Relaxed structures from a DFT study of Be on B's site next to a vacancy of B in BAs (F-43m)

They can include metastable forms and reference structures, such as a clean host or a free molecule. Learned potentials proposed many of the starting structures, and made any amorphous part.

A periodic cell (As128B126Be, charge -2), relaxed in HSEsol:
255
Lattice="-9.4922 9.4922 9.4922 9.4922 -9.4922 9.4922 9.4922 9.4922 -9.4922" pbc="T T T"
As 8.308 8.303 -8.298
B 9.497 7.114 -7.116
B 7.126 9.493 -7.108
As 5.952 8.306 -5.908
B 4.751 4.75 -4.74
B 7.15 7.107 -4.742
B 11.872 7.107 -4.746
B 4.78 9.505 -4.711
As 10.697 5.9 -3.561
As 8.379 8.257 -3.565
As 3.561 13.062 -3.551
As 5.944 5.938 -3.548
As 3.583 8.306 -3.54
As 5.977 10.713 -3.514
B 7.128 4.747 -2.364
B 11.882 4.72 -2.381
B 9.557 7.082 -2.379
B 2.384 9.493 -2.366
B 4.752 11.882 -2.369
B 4.749 7.107 -2.342
Be 7.263 9.469 -2.229
As 13.056 1.186 -1.184
As 5.93 3.558 -1.188
As 10.68 3.556 -1.186
As 3.556 5.916 -1.182
As 8.313 5.946 -1.178
As 13.057 5.911 -1.19
As 1.193 8.303 -1.183
As 3.578 10.674 -1.18
As 1.19 13.052 -1.187
As 5.926 8.257 -1.112
B 11.859 7.097 -0.051
B 9.491 0.004 -0.001
B 14.245 0.003 0.005
B 2.364 2.365 0.003
B 7.116 2.371 0
B 11.868 2.371 0.002
B -0.002 4.744 0.002
B 4.736 4.728 0.012
B 9.489 4.742 -0.002
B 14.248 4.732 -0.008
B 2.376 7.114 0.006
B 0.001 9.487 0.002
B 4.744 9.478 0.025
B 2.381 11.862 -0.004
B 0.002 14.236 -0.001
B 0.001 18.979 0.002
B 7.112 7.082 0.065
As 3.56 -1.182 1.183
As 8.308 -1.18 1.187
As 13.061 -1.18 1.196
As 1.182 1.182 1.191
As 5.931 1.186 1.187
As 10.683 1.188 1.191
As 15.432 1.186 1.195
As 3.551 3.547 1.191
As -1.188 3.56 1.191
As 8.305 3.556 1.188
As 13.054 3.558 1.189
As 1.186 5.93 1.19
As 5.931 5.9 1.205
As 10.667 5.941 1.176
As 3.556 8.304 1.203
As 8.33 8.332 1.163
As 1.19 10.674 1.183
As 5.954 10.669 1.195
As 3.568 13.048 1.186
As 1.189 15.422 1.187
B 4.743 -2.365 2.373
B 9.497 -2.36 2.381
B 14.249 -2.366 2.386
B 2.378 -0.004 2.369
B 7.123 0.001 2.372
B 11.876 0.006 2.384
B -0.005 2.37 2.382
B 4.741 2.365 2.379
B 9.493 2.371 2.376
B 14.244 2.375 2.381
B 2.369 4.74 2.379
B 7.111 4.72 2.391
B 11.855 4.748 2.364
B -0.003 7.118 2.376
B 4.745 7.107 2.381
B 9.44 7.097 2.368
B 7.108 9.448 2.384
B 2.368 9.488 2.379
B 0.002 11.857 2.365
B 4.757 11.859 2.37
B 2.378 14.232 2.369
As 10.637 8.297 3.521
As 8.29 10.673 3.542
As 13.057 -3.555 3.566
As 8.306 -3.537 3.576
As 1.202 -1.188 3.556
As 5.939 -1.183 3.556
As 10.688 -1.18 3.57
As -1.181 1.182 3.579
As 3.558 1.181 3.566
As 8.308 1.186 3.564
As 13.071 1.186 3.58
As 5.93 3.545 3.57
As -3.552 3.569 3.561
As 1.185 3.556 3.568
As 10.681 3.558 3.563
As -1.19 5.933 3.562
As 3.558 5.93 3.563
As 8.301 5.911 3.566
As 13.042 5.936 3.55
As 1.182 8.31 3.561
As 5.922 8.301 3.571
As -1.191 10.678 3.555
As 3.565 10.673 3.559
As 1.19 13.039 3.552
As -1.183 15.408 3.556
B 9.491 -4.739 4.747
B 0.025 -0.014 4.745
B 4.755 -0.009 4.739
B 4.746 4.743 4.75
B -2.382 7.123 4.742
B 2.372 7.127 4.744
B 7.116 7.11 4.746
B 11.849 7.13 4.724
B -0.005 9.494 4.746
B 9.484 9.495 4.73
B -2.379 11.865 4.741
B 2.379 11.857 4.741
B 0.011 14.22 4.737
B 7.12 -2.362 4.757
B 11.877 -2.366 4.757
B 9.496 0.003 4.754
B -2.37 2.389 4.753
B 2.369 2.367 4.757
B 7.117 2.363 4.757
B 11.872 2.375 4.753
B 0.001 4.748 4.756
B 9.484 4.732 4.756
B 4.738 9.483 4.756
As 5.935 -3.561 5.935
As 10.683 -3.558 5.936
As 3.57 -1.191 5.923
As 8.307 -1.181 5.942
As 5.929 1.181 5.936
As 10.686 1.186 5.941
As 8.306 3.549 5.943
As 3.56 3.564 5.935
As -3.561 5.934 5.932
As 1.189 5.95 5.927
As 5.934 5.932 5.936
As 10.671 5.937 5.924
As -1.194 8.311 5.928
As 3.555 8.31 5.94
As 8.304 8.305 5.924
As -3.585 10.68 5.908
As 1.186 10.678 5.932
As 5.936 10.673 5.93
As 3.569 13.037 5.931
As -1.188 13.05 5.931
As 1.194 1.177 5.955
As -1.177 3.559 5.953
B 11.859 -4.756 7.121
B 7.123 -4.749 7.119
B 4.745 -2.382 7.117
B 9.494 -2.372 7.123
B 2.383 -0.044 7.109
B 7.116 0 7.126
B 4.741 2.371 7.123
B 9.493 2.367 7.128
B 7.118 4.743 7.123
B -2.369 4.752 7.125
B 2.398 4.792 7.108
B 11.86 4.756 7.114
B -4.751 7.123 7.111
B -0.002 7.13 7.118
B 4.756 7.131 7.121
B 9.489 7.122 7.115
B -2.388 9.495 7.105
B 2.371 9.494 7.124
B 7.125 9.492 7.117
B -4.752 11.865 7.114
B -0.001 11.863 7.117
B 4.756 11.856 7.118
B 0.046 2.412 7.161
As 5.942 -5.943 8.307
As 10.673 -5.939 8.306
As 8.305 -3.56 8.308
As 1.162 -1.16 8.331
As 5.923 -1.188 8.305
As 3.542 1.181 8.291
As 8.305 1.181 8.311
As -3.54 3.559 8.316
As 1.224 3.631 8.286
As 5.93 3.558 8.307
As -5.931 5.933 8.303
As -1.187 5.946 8.306
As 8.307 5.933 8.306
As 3.575 5.956 8.307
As -3.565 8.311 8.299
As 1.186 8.312 8.309
As 5.941 8.312 8.307
As 10.678 8.304 8.303
As -5.938 10.678 8.302
As -1.194 10.68 8.299
As -0.94 1.279 8.553
B 7.127 -7.126 9.494
B 7.114 -2.371 9.49
B 4.729 0.003 9.485
B -2.332 2.412 9.539
B 2.357 2.403 9.461
B 7.115 2.369 9.492
B -4.737 4.748 9.494
B 0.004 4.773 9.497
B 4.746 4.753 9.492
B -7.117 7.118 9.491
B -2.375 7.13 9.491
B 2.38 7.133 9.498
B 7.122 7.12 9.495
B -4.747 9.494 9.488
As 1.013 1.259 10.506
As 3.52 -1.195 10.638
As 5.923 -3.556 10.671
As 8.302 -1.189 10.679
As 5.92 1.183 10.672
As -1.207 3.631 10.717
As 3.549 3.565 10.67
As 8.305 3.553 10.674
As -3.566 5.95 10.682
As 5.935 5.934 10.684
As 1.191 5.951 10.684
B 2.254 -0.012 11.747
B 4.723 -2.363 11.85
B 7.113 -4.736 11.861
B 7.111 0.001 11.861
B -0.032 2.403 11.85
B 4.728 2.372 11.851
B 7.12 4.736 11.86
B -2.385 4.792 11.891
B 2.373 4.753 11.866
As 5.916 -1.187 13.038
As 3.489 1.184 12.982
As 1.177 3.565 13.042
As 5.922 3.556 13.047
As -3.558 3.564 13.053
As -5.93 5.93 13.051
B 4.742 -4.74 14.235
B 4.705 0 14.198
B -2.37 2.371 14.234
B 2.358 2.372 14.221
B -4.743 4.743 14.239
As 3.545 -1.187 15.409
As 1.179 1.183 15.414
As -1.186 3.558 15.423
As 3.554 3.556 15.415
B 2.368 0.001 16.604
B -0.001 2.369 16.609
As -1.182 1.181 17.798
